First-principles data

formula  space group  system  method  remark  activation energy for diffusion with a frozen-in vacancy concentration [eV]
RuAl  Pm-3m  In migration by the vacancy mechanism, on Ru's site, paired with a vacancy of Ru  RPBE on r2SCAN geometries  the same calculation in r2SCAN missed its lab check; an upper bound  2.03